Q: What does rev-vdW-DF2 give for TaI<sub>5</sub>(ads) → TaI<sub>4</sub>(ads) + I(ads) on Si-terminated TaSi<sub>2</sub>(10-12) (remark: this method missed its lab check; the saddle has no imaginary mode on a rigid slab; the saddle is mainly another motion than the bond's breaking; further bonds break past the saddle)?
A: The activation energy (E<sub>a</sub>) relative to the adsorbed reactant state is 0.16 eV and the transition-state energy relative to the gas-phase reactant is -2.68 eV.

Q: What does ωB97M-V/SMD//B3LYP-D4 with 12 explicit outer waters give for the deprotonation of [RuF3(H2O)3] to [RuF3(OH)(H2O)2]⁻ and H⁺ in aqueous solution (remark: this method missed its lab check; the method's mean absolute error on like measurements is 1.6 log units)?
A: The −log₁₀ K<sub>a</sub> (T = 25 °C) is 6.4 and the Δ<sub>r</sub>G° at 25 °C is 36.8 kJ mol⁻¹.

Q: What does r²SCAN-D4//ωB97X-D3(BJ) give for the electron-induced ion-pair dissociation of gaseous Co(CO)<sub>2</sub>(NO)(NH<sub>3</sub>) into NH<sub>3</sub>⁺ and Co(CO)<sub>2</sub>(NO)⁻ (remark: not checked against measurements)?
A: The thermodynamic threshold energy at 0 K is 9.00 eV.

Task: estimate the harmonic transition-state theory on optB88-vdW//rev-vdW-DF2 result for the reaction SiH2Cl2* → SiHCl2* + H* on Si-terminated CoSi2(111) precovered with 6.3 CH2CHCH2 per nm² (1.12 nm² cell) (remark: the same calculation in rev-vdW-DF2 missed its lab check on clean surfaces' barriers; the surface itself rearranges; the search may have missed a lower arrangement of the layer; the barrier may be too low, as DFT didn't follow the whole path; a lower path may have been missed).
Answer: log10(k<sub>f</sub>/s⁻¹) at 200 °C -9.1, log10(k<sub>f</sub>/s⁻¹) at 300 °C -5.5, log10(k<sub>f</sub>/s⁻¹) at 400 °C -2.9 and log10(s<sub>r</sub>) at 300 °C, with s<sub>r</sub> the reactive sticking coefficient without blocking by the layer -16.6

Q: What does DD-r²SCAN give for the complex formed by Li substituting for Ga and N substituting for O in monoclinic Ga<sub>2</sub>O<sub>3</sub> (charge-state-specific ground-state geometry) (remark: the supercell may bias an open shell's anisotropy; not checked against measurements)?
A: The linear strain dependence of the formation energy under in-plane biaxial tension on (001), defect charge +1, Fermi level pinned at the valence band edge is -58 meV/% and the rate of change of formation energy with axial tensile strain, stress applied along [100] only, charge +1, electron chemical potential at the valence band maximum is -24 meV/%.

Task: estimate the r²SCAN+rVV10 result for an unsupported 8-cation-layer (101) slab cleaved from ferroelectric o-HfO<sub>2</sub> (Pca21) (polar axis along c, 1 NH<sub>3</sub> adsorbed on each surface per 36 Å² cell) (remark: not checked against measurements; it may have no barrier to the lower form; only metastable).
Answer: avg. cation Bader charge, cation layer no. 1 from positive polar face 2.60 e, avg. cation Bader charge, cation layer no. 2 from positive polar face 2.65 e, avg. cation Bader charge, cation layer no. 3 from positive polar face 2.66 e, avg. cation Bader charge, cation layer no. 4 from positive polar face 2.66 e, avg. cation Bader charge, cation layer no. 5 from positive polar face 2.66 e and avg. cation Bader charge, cation layer no. 6 from positive polar face 2.67 e

Task: estimate the transition-state theory on rev-vdW-DF2//r²SCAN+rVV10 (no better than guessing on published processes) result for the initial uptake of PH3 with no inhibitor on bare Si0.5Ge0.5(100), with buckled dimers (p(2×2)) versus amorphous SiO2 with 4.1 OH per nm² (precursor pressure at the surface 10 Pa) (remark: this method missed its lab check on sticking probabilities; first steps on ideal surfaces, not a film's selectivity; one patch of a glass that a learned potential made; the limits are for a further step that takes 1 s or no time; the slab has a lower form; this approach missed its lab check on selectivity; uptake on bare SiGe may be too low).
Answer: low end of the range for log10 of the rate of uptake on bare SiGe normalised to that on SiO<sub>2</sub> at 400 °C 11.0, low end of the range for log10 of the rate of uptake on bare SiGe normalised to that on SiO<sub>2</sub> at 500 °C 7.9, low end of the range for log10 of the rate of uptake on bare SiGe normalised to that on SiO<sub>2</sub> at 600 °C 5.5, upper bound on the base-10 logarithm of the ratio of the uptake rate on adsorbate-free SiGe to that on SiO<sub>2</sub> at 400 °C 21.2, upper bound on the base-10 logarithm of the ratio of the uptake rate on adsorbate-free SiGe to that on SiO<sub>2</sub> at 500 °C 18.8 and upper bound on the base-10 logarithm of the ratio of the uptake rate on adsorbate-free SiGe to that on SiO<sub>2</sub> at 600 °C 16.8

Task: estimate the LC-ωPBE-D3(BJ)/SMD//B3LYP-D4 result for bond-breaking attack by aqueous F⁻, with NH<sub>4</sub>⁺ present, on the Si–C bond of the low-k SiOCH model cluster Si(OSiH<sub>3</sub>)<sub>3</sub>–CH<sub>3</sub> (3 extra explicit H2O, [preassociated etchant] = 1 M, associative alternative to the lowest-energy path found) (remark: this method missed its lab check).
Answer: Gibbs free energy barrier at 25 °C (largest rise from the reactants or any preceding minimum) 187.5 kJ mol⁻¹